DFT results

Task: estimate the RPBE result for tantalum at the Σ5 (001) twist grain boundary in body-centered cubic molybdenum (one solute atom per 0.99 nm²) (remark: only its sign in r2SCAN was checked against measurements).
Answer: change in Griffith work of interfacial separation per solute atom (Rice-Wang, negative if embrittling), solute at the energetically preferred site on either fracture surface 0.17 eV

Task: estimate the DD-PBE0 on r2SCAN+rVV10 geometries result for anatase TiO2 with 2 Ga for Ti and 1 O vacancy in 12 formula units (lowest arrangement found, stress-free, space group C2/m) (remark: not checked against measurements).
Answer: calculated energy gap 4.23 eV

Task: estimate the r2SCAN meta-GGA result for an In atom (bonded to 6 O; 2.49 Å from the defect) at interstitial H (charge +1; as a hydroxyl; nearest metals Ga at 2.4 Å, In at 2.5 Å, Zn at 2.8 Å, Ga at 2.9 Å and In at 3.4 Å) in amorphous In-Ga-Zn-O (In:Ga:Zn = 2:2:1) (remark: such values missed their lab check, which had only other elements; a learned potential made the glass).
Answer: ¹¹⁵In C_Q 300 MHz and asymmetry parameter of the nuclear quadrupole interaction 0.74

Task: estimate the r2SCAN meta-GGA result for a Ta vacancy at the (110) unstable stacking fault along the 1/2[11̄1] slip path in tantalum (Ta) (Im3̄m) (remark: not checked against measurements).
Answer: ΔE_seg (site adjacent to the fault plane, nearest position, negative = segregation favored) -0.626 eV

Task: estimate the r2SCAN+rVV10 result for (001)-oriented polar orthorhombic Hf₀.₅Zr₀.₅O₂ (space group Pca2_1) between short-circuited zirconium-terminated ZrB₂(0001) electrodes (8 cation planes thick, ordered alloy, AlB2-type ZrB2 strained to fit the film, abrupt single-domain model, polarization counted from cubic fluorite, planes counted from the interface that the polarization points away from) (remark: not checked against measurements; the film became distorted at an interface).
Answer: local density of states at the Fermi energy in cation plane 1 0.093 per eV per cation, local density of states at the Fermi energy in cation plane 2 0.0078 per eV per cation, local density of states at the Fermi energy in cation plane 3 0.00073 per eV per cation, local density of states at the Fermi energy in cation plane 4 0.00044 per eV per cation, local density of states at the Fermi energy in cation plane 5 0.0022 per eV per cation and local density of states at the Fermi energy in cation plane 6 0.033 per eV per cation

Task: estimate the DD-RSH-CAM result for Ga on the Si site in β-silicon nitride (P6₃/m) (remark: this charge state isn't settled).
Answer: d_min(Ga–N), q = +1 1.85 angstrom and magnitude of the Ga displacement from its lattice site for defect charge +1 0.09 angstrom

Task: estimate the HSE06 on r2SCAN geometries result for a Ga atom (bonded to 5 O; 3.85 Å from the defect) at interstitial H (charge -1; as H on metal; nearest metals In at 1.9 Å, In at 2.2 Å, In at 2.5 Å, In at 2.6 Å and Zn at 3.2 Å) in amorphous In-Ga-Zn-O (In:Ga:Zn = 4:1:1) (remark: such values missed their lab check; a learned potential made the glass; usually not the lowest form at this charge; includes a lasting rearrangement of the glass).
Answer: ⁷¹Ga quadrupole coupling C_Q (eQV_zz/h) 8.2 MHz

Task: estimate the ωB97X-D3(BJ) result for gaseous Hf(OH)3⁻ (singlet, anion of: trihydroxohafnium).
Answer: net Hirshfeld charge on the Hf atom 0.06 e and net charge of each hydroxo group from Hirshfeld population analysis -0.35 e

Q: What does r2SCAN + T-matrix and Boltzmann transport give for Mn on the Al site in sapphire (aluminum oxide) (charge -1, 5 unpaired electrons, no free-carrier scattering, 1e20 defects/cm³, averaged over directions) (remark: this method missed its lab check on dopants that give free carriers; leaves out scattering by the defect's spin or reorientation)?
A: The κ_lat at room temperature with the defects modeled as pure mass disorder is 36.6 W/m-K.

Q: What does r2SCAN on HSE06 geometries give for a B vacancy in h-boron nitride (P6₃/mmc) (at the measured lattice, charge -2, spin 1/2, about Cs symmetry, nucleus: B with 3 N at 1.44 to 1.46 Å, 3.8 Å from the atom with the most spin, mean of 2 alike)?
A: The e²qQ/h for ¹¹B is 3.70 MHz and the site spin magnetisation (Voronoi-cell integration) is 0.004 electrons.

Task: estimate the r2SCAN meta-GGA result for Mg diffusing by the vacancy mechanism in ruthenium aluminide (RuAl) (Pm3̄m) (on Al's site, paired with a vacancy of Al) (remark: a structure wasn't relaxed in its final electronic state).
Answer: QTAIM charge of Mg in the ground-state configuration 1.59 e, local magnetic moment on Mg in the most stable configuration 0.0 μB, ΔV_rel (ground state) 1.9 Å3, shortest Mg-Ru distance in the lowest-energy state 2.61 angstrom and shortest Mg-Al distance in the lowest-energy state 2.94 angstrom

Task: estimate the RPBE ΔSCF on r2SCAN+rVV10 geometries result for a Cl atom (in Cl3Si; bonded to Si, and to Ti of the surface; one of 2 alike) of reacted SiCl4 (split into Cl3Si (on Ti) and Cl (on Ti)) on bare TiN(100) (coverage 0.86 per nm²) (remark: not checked against measurements; other products may be lower).
Answer: Cl 2p3/2 binding energy shift relative to Cl bonded to Si in gas-phase SiCl₄ (work function of the adsorbate-free surface added) -4.27 eV

Q: What does RPBE ΔSCF on r2SCAN+rVV10 geometries give for a C atom (in C4F5; bonded to F and 2 C) of reacted octafluorocyclobutane (split into F (on Ti), C4F5 (on Ti) and 2 × F (on Si and Ti)) on bare C54-TiSi2(001) (coverage 0.64 per nm²) (remark: its lab check passed, but had no case like this; the thin slab distorts; the surface is metastable, as it has a lower form; other products may be lower)?
A: The C 1s core-level binding energy relative to EF (calibrated against one experimental peak) is 285.82 eV.

Task: estimate the RPBE on rescaled rev-vdW-DF2 geometries result for the TaSi₂(101̄2) slab with one F atom substituted at the Ta site 3.3 Å below its Si-terminated surface (F relaxes off the site) (remark: the same calculation in rev-vdW-DF2 missed its lab check on pure metals; a host atom moved far off its site; metastable, as the impurity lies lower away from the site).
Answer: formation energy of substitutional F on the Ta site relative to HF(g) − 1/2 H₂(g) and Ta(s) 4.40 eV and E_seg (vs. equivalent site 4.2 Å deep, negative when this site is preferred) -0.20 eV

Q: What does r2SCAN-D4//ωB97X-D3(BJ) give for the dissociation of TaCl₄ into TaCl₃ and Cl in the gas phase (remark: not checked against measurements; a ground state's spin is unsure)?
A: The bond dissociation energy (BDE) at 0 K is 4.44 eV.

Q: What does HSE06 on r2SCAN geometries give for STO (SrTiO₃) (Pm3̄m) (cubic perovskite structure, in tension along [111], other stresses relaxed) (remark: the same calculation in r2SCAN missed its lab check; in r2SCAN the structure is unstable, or nearly so, even before it's strained; another distortion may set in much earlier; earlier instabilities weren't tested)?
A: The ideal strength in tension, estimated at the strain where the r2SCAN stress peaks is 66.3 GPa.

Task: estimate the r2SCAN+rVV10 result for the reaction O-H* + SiMe3(NC4H8) → O-SiMe3* + pyrrolidine (first ligand exchange) on α-cristobalite SiO2(101) with 4.9 single silanols per nm² (1.63 nm² cell) (remark: not checked against measurements; the by-product is still bonded).
Answer: energy of reaction from isolated reactants to adsorbed products, before any product desorbs -0.61 eV

Q: What does scalar-relativistic PBE0 give for the Si + In system (two neutral atoms in free space) (lowest electronic state found, relative to the separate atoms) (remark: not checked against measurements)?
A: The two-body interaction energy at 1.2 Å separation is 45.90 eV, the two-body interaction energy at 1.3 Å separation is 30.58 eV, the two-body interaction energy at 1.4 Å separation is 20.41 eV, the two-body interaction energy at 1.5 Å separation is 13.45 eV, the two-body interaction energy at 1.6 Å separation is 8.604 eV and the two-body interaction energy at 1.8 Å separation is 2.853 eV.

Task: estimate the DD-RSH-CAM result for Sn on the Pb site in PZO (PbZrO₃) (Pbam) (on the 4g site with 4 O neighbours at a mean 2.50 Å).
Answer: d_min(Sn–O), q = +2 1.98 angstrom, magnitude of the Sn displacement from its lattice site for defect charge +2 0.56 angstrom, d_min(Sn–O), q = 0 2.17 angstrom, magnitude of the Sn displacement from its lattice site for defect charge 0 0.19 angstrom, d_min(Sn–O), q = -2 2.16 angstrom and magnitude of the Sn displacement from its lattice site for defect charge -2 0.24 angstrom

Q: What does r2SCAN+rVV10 give for (0001)-oriented wurtzite AlN between shorted (111)-oriented rhodium electrodes (8 cation planes thick, fcc Rh strained to fit the film, abrupt single-domain model, planes counted from the interface that the polarization points away from) (remark: not checked against measurements)?
A: The Bader charge averaged over the cations in cation plane 1 is 2.39 e, the Bader charge averaged over the cations in cation plane 2 is 2.40 e, the Bader charge averaged over the cations in cation plane 3 is 2.40 e, the Bader charge averaged over the cations in cation plane 4 is 2.40 e, the Bader charge averaged over the cations in cation plane 5 is 2.40 e and the Bader charge averaged over the cations in cation plane 6 is 2.40 e.

Q: What does PBE0-D3(BJ)//ωB97X-D3(BJ) give for the formation of the HSO₂⁺/H⁻ ion pair (cation rearranged) in electron collisions with free SO₂H₂ molecules (remark: not checked against measurements)?
A: The thermodynamic threshold (T = 0 K) is 10.36 eV.

Task: estimate the DFT (PBEsol) result for H segregant at the coincidence interface between Rh(111) and β-Si₃N₄(0001) (one solute atom per 1.56 nm², matched at 25:3 surface cells, rotated by 30°, Si3N4 strained by 2% and 2%) (remark: the same calculation in r2SCAN missed its lab check; an idealized interface, with no sites tried inside the Si3N4; includes a transfer of charge that parted faces wouldn't have).
Answer: Rice-Wang embrittlement energy per solute atom, signed negative for embrittlers and positive for cohesion enhancers, solute ending up on the Si₃N₄ fracture surface -0.46 eV

Q: What does r2SCAN-D4//PBE0-D3(BJ) give for the gas-phase reaction Ti(NMe2)3(OEt) → Ti(NMe2)3(OH) + C2H4 (remark: not checked against measurements)?
A: The enthalpy of activation, ΔH‡, at T = 298 K for one step is 253.9 kJ/mol.

Q: What does LDA on r2SCAN+rVV10 geometries give for a shorted MIM structure with rhodium-terminated RhAl(001) plates and a (001)-oriented P4mm KNbO₃ insulator (17 cation planes thick, ending in NbO2, CsCl-type RhAl strained to fit the film, abrupt single-domain model) (remark: the same calculation in r2SCAN+rVV10 missed its lab check; the electrode is strained by up to 5.6%; sensitive to the k-mesh; carriers spilled into the film in r2SCAN+rVV10, so barriers and fields reflect a pinned band edge, not the interface; includes any change in the interface's bonding)?
A: The change in electron Schottky barrier height on polarization reversal (P away from minus toward the electrode) is 0.34 eV.

Task: estimate the transition-state theory on rev-vdW-DF2//r2SCAN+rVV10 (no better than guessing on published processes) result for the initial uptake of tetrakis(tert-butoxo)hafnium after the inhibitor (dimethylamino)trimethylsilane (100 Pa; a layer with a one-molecule gap in each cell wherever it stays) on bare W(110) surface versus an amorphous Si₃N₄ surface with 4.3 NH₂ per nm² and 4.3 NH per nm² (precursor at 10 Pa) (remark: this method missed its lab check on sticking probabilities; first steps on ideal surfaces, not a film's selectivity; one patch of a glass that a learned potential made; the slab has a lower form; this approach missed its lab check on selectivity; uptake on W(110) is rough).
Answer: log10 of the uptake rate ratio of W(110) to Si₃N₄ at 150 °C -0.9, log10 of the uptake rate ratio of W(110) to Si₃N₄ at 250 °C -0.8 and log10 of the uptake rate ratio of W(110) to Si₃N₄ at 350 °C -0.7

Q: What does PBE0-D3(BJ) give for the gas-phase reaction AlH(CH3)Cl → AlCl + CH4 (remark: not checked against measurements)?
A: The reaction enthalpy at 298 K is 63.0 kJ/mol and the entropy change on reaction at a temperature of 298 K and a pressure of 1 bar is 102 J/(mol K).

Q: What does HSE06 ΔSCF give for an O atom (bonded to 2 Si at 1.63 to 1.71 Å and 2 La at 2.85 to 3.13 Å; 1.2 Å into the amorphous SiO2 from the interface) in a stack of amorphous La₂O₃/amorphous SiO₂ heterostructure (remark: atoms' shifts narrowly missed their lab check; one small model of the interface; includes this model's interface dipole)?
A: The ΔBE(O 1s) vs. the amorphous La₂O₃ interior mean is 3.59 eV.

Task: estimate the HSE06 hybrid DFT result for vacancy-assisted diffusion of substitutional Cl on O sites in periclase (magnesium oxide) (path: the lowest for long-range travel, charge +3) (remark: a rival form or path lies close; an unconfirmed saddle; not checked against measurements).
Answer: activation volume for migration (positive when the barrier increases with pressure) 4.8 Å3, dE_m/dε for in-plane biaxial strain, (001) plane (ε > 0 in tension, min. over orientations) -116 meV/%, strain derivative of the migration barrier for biaxial strain in the (001) plane (tensile positive), maximum over orientations -44 meV/%, (∂Em/∂ε)_min over orientations, uniaxial stress along [110], tension positive -167 meV/% and max. dE_m/dε over orientations (uniaxial stress ∥ [110], tensile ε > 0) 56 meV/%

Q: What does r2SCAN+rVV10 give for the reaction Si-O + NH3 → Si-NH2 + H-O of one molecule with one Si-O bond in vitreous MgSiO₃ (mean over 3 typical bonds) (remark: this method missed its lab check on reaction energies; a learned potential made the glass; the search is unsure in glasses with a metal; at some sites the attacked bond doesn't fully break; includes a settling of the glass itself; at some sites it includes a settling of the glass itself)?
A: The overall reaction energy from the free gas molecule and guest-free glass to the product (negative if downhill) is 1.58 eV.

Q: What does r2SCAN+rVV10 give for the reaction ZnI* + F* + SiI4(g) → ZnI2* + SiFI3(g) at a top Zn atom (originally bonded to 5 F) on (110) surface of ZnF₂ (1.65 nm² cell) (remark: not checked against measurements; a state may be metastable)?
A: The ligand uptake energy (negative = exothermic) is -0.76 eV.

Task: estimate the HSE06 on r2SCAN geometries result for an O atom (bonded to 2 In and 1 Ga; 3.29 Å from the defect) at an O vacancy (charge 0; the missing O was bonded to 3 In; nearest metals In at 1.5 Å, In at 2.1 Å, In at 2.5 Å, Zn at 2.8 Å and Zn at 3.3 Å) in amorphous In-Ga-Zn oxide (In:Ga:Zn = 4:2:3) (remark: such values missed their lab check; a learned potential made the glass).
Answer: ¹⁷O quadrupole coupling C_Q (eQV_zz/h) 4.42 MHz

Task: estimate the r2SCAN-D4/SMD//B3LYP-D4 result for the aqueous reaction H3PO4 + Zn(OH)(OIn(OH)2(H2O))(H2O)2 → P(O)(OH)2(OIn(OH)2(H2O)) + Zn(OH)2(H2O)2 (undissociated molecules at 1 mol/L in pure water, no explicit solvent) (remark: checked against only a few measurements).
Answer: reaction free energy at 25 °C 19.8 kJ/mol